DFT results

| Crystal | Space group | System | Functional | Remark | Result | measured |
|---|---|---|---|---|---|---|
| cubic Ga4SbAs3 | P-43m, no. 215 | neutral As on the Sb site (As_{Sb}), 32-atom cell | r²SCAN | - | theoretical highest occupied to lowest unoccupied eigenvalue gap 0.154 eV | - |
| L12 Ni3Mn | - | (1 1 1) surface plane, 6.2 Å film | MEAM (force field) | - | surface energy per unit area 1.56 J/m2 | - |
| MgZnF4 | P-421m | - | GGA-PBE | - | elastic tensor component C33 180.3 GPa; elastic tensor component C44 40.66 GPa; Poisson's ratio (Voigt–Reuss–Hill average) 0.313; longitudinal sound speed in the polycrystalline material 6.228 km/s; transverse sound velocity vt of the polycrystalline aggregate 3.249 km/s; ΘD (elastic) 475.8 K | - |
| GaTeCl | Pnnm | sheet, 2 layers | PBE+D4 | - | electron affinity 4.32 eV | - |
| CuPt-ordered GaInSb2 | R3m, no. 160 | (11-20) surface plane, 6.7 Å film | HSE06+D3(BJ) | - | ionization energy 4.92 eV | - |
| monoclinic In2AlGaO6 | Cm, no. 8 | - | MACE-MPA-0 (machine-learned potential) | doubtful: the cell and its end members may not have kept one structure | GaAl3O6–GaIn3O6 mixing energy (Cm endmembers as reference) 71.38 meV/atom | - |
| orthorhombic NiCoSi2 | Pmc2_1, no. 26 | (0 1 0) surface plane, 5.7 Å film | GGA-PBE | - | vacuum work function 4.03 eV | - |
| bcc Fe | Im-3m | (111) surface, 4.9 Å film | GGA-PBEsol | - | theoretical Eg 0.00 eV | bulk Fe (Im-3m): band gap 0 eV (a metal, no gap) |
| η2-AlCu | C2/m | (010) surface, 4.0 Å film | LDA | - | DOS near EF (about ±0.2 eV) 0.424 states/eV per atom | - |
| monoclinic Al8Nb3 | C2/m, no. 12 | - | LDA | doubtful: it includes the strain energy of another functional's geometry | formation energy from the elements -0.33 eV/atom | - |
| cubic CuCl | Pa-3, no. 205 | - | GFN1-xTB (tight binding) | - | theoretical widest DOS gap near the Fermi level EF 0.737 eV; theoretical highest occupied to lowest unoccupied eigenvalue gap 0.737 eV | CuCl (F-43m): band gap 3.4 eV (direct) |
| cubic SnCs4S4 | P-43m, no. 215 | substitutional Cl on the S site (Cl_{S}), 1 in 16 | HSE06@PBE | doubtful | theoretical widest DOS gap near the Fermi level EF 1.159 eV | - |
| C49 HfSi2 | Cmcm | (110) surface, 14.3 Å film | GGA-PBE | - | DOS near EF (about ±0.2 eV) 0.352 states/eV per atom | - |
| orthorhombic NiGe | - | (0 0 1) surface plane, 8.6 Å film | GGA-PBEsol | - | surface energy per unit area 1.69 J/m2 | - |
| MgZnO2 | Cmmm | - | MACE-MPA-0 (machine-learned potential) | - | volume 12.8 Å³ per atom | - |
| beta-SbO2 | - | (1 1 0) surface plane, 10.1 Å film | GGA-PBEsol | - | vacuum work function 5.86 eV | - |
| rhombohedral NbTaNa2O6 | R3, no. 146 | - | r²SCAN | - | calculated density 5.813 g/cc; average distance from each atom to its closest neighbor 2.006 Å; lattice parameter a 5.481 Å; lattice parameter c 13.70 Å; mean interatomic distance between sodium and its 6 nearest neighbouring atoms 2.465 Å | - |
| orthorhombic Al3P2As | Imm2, no. 44 | - | GGA-PBE | - | formation energy from the elements -0.58 eV/atom | - |
| tetragonal BiF5 | I4/m, no. 87 | - | HSEsol | - | theoretical highest occupied to lowest unoccupied eigenvalue gap 3.885 eV | - |
| orthorhombic NiPtSi2 | Pmc2_1, no. 26 | (0 1 0) surface plane, 17.6 Å film | r2SCAN+rVV10+SOC | doubtful: it includes the strain energy of another functional's geometry | surface energy per unit area 2.52 J/m2 | - |
| NbN | - | film, in (11-20) orientation,, about 8 Å thick, with Zr for the outermost Nb | r2SCAN+SOC | - | DOS near EF (about ±0.2 eV) 0.622 states/eV per atom | - |
| monoclinic Zn6TeS2Se3 | C2, no. 5 | (1 0 0) surface plane, 6.0 Å film | PET-OMat-S (machine-learned potential) | - | surface energy per unit area 0.37 J/m2 | - |
| tetragonal V2YLaO8 | I-4m2, no. 119 | - | GGA-PBEsol | - | calculated density 4.517 g/cc; average distance from each atom to its closest neighbor 1.822 Å; lattice parameter a 7.273 Å; lattice parameter c 6.362 Å; mean interatomic distance between yttrium and its 8 nearest neighbouring atoms 2.384 Å; mean interatomic distance between lanthanum and its 8 nearest neighbouring atoms 2.459 Å | - |
| tetragonal Ag2NaSbS4 | I-42m, no. 121 | (1 0 0) surface plane, 9.1 Å film | LDA | - | average distance from each atom to its closest neighbor 2.398 Å; slab thickness between the outermost nuclei 8.913 Å; shortest interatomic contact 2.329 Å | - |